Simulation summary

tetragonal In2ScAgPd2 (#107) | OFR2 (remark: doubtful: it includes the strain energy of another functional's geometry) | formation energy: -0.5 eV/atom